Task: estimate the r2SCAN+rVV10 result for Ba3PbBr4F4 in P4mm.
Answer: electron mass (in the ab plane) 0.64 m_e and electron mass (along c) 1.9 m_e